low-density amorphous InGaZnO₄ (5.24 g/cm³), O atom (bonded to 2 Ga and 1 Zn; 3.84 Å from the defect) at an O vacancy holding one H (charge -1; as H on metal; the missing O was bonded to 2 Ga and 1 Zn; nearest metals Ga at 1.7 Å, Ga at 1.8 Å, Zn at 3.1 Å, Zn at 3.3 Å and In at 3.4 Å)
functional: r2SCAN meta-GGA
remark: not checked against measurements; a learned potential made the glass; metals trap two of the electrons, and in HSE06 such forms are almost never as stable as charge +1; without the cell's charged background, about 0.2 eV higher per unit of positive charge; with the core hole its sign may differ
initial-state O 1s core-level binding energy shift relative to the O average in the defect-free film: 0.15 eV
O 1s binding energy shift without final-state effects, relative to the same atom in the absence of the defect: -0.01 eV

a-SiO₂ (4.1 OH/nm²), reaction Ru(chd)(CO)3 → Ru(chd)(CO)2* + CO (Ru(chd)(CO)3 = tricarbonyl(1,3-cyclohexadiene)ruthenium) at a full inhibitor layer of acetic acid (bound by AcOH + OH* → C2H3O2* + H2O; 3.4 per nm²), less one molecule per cell,, surface cell area 1.45 nm²
functional: r²SCAN+rVV10
remark: one patch of a glass that a learned potential made; the slab has a lower form
reacting Ru–O bond distance at the saddle point: 2.94 Å
reacting Ru–C bond distance at the saddle point: 3.23 Å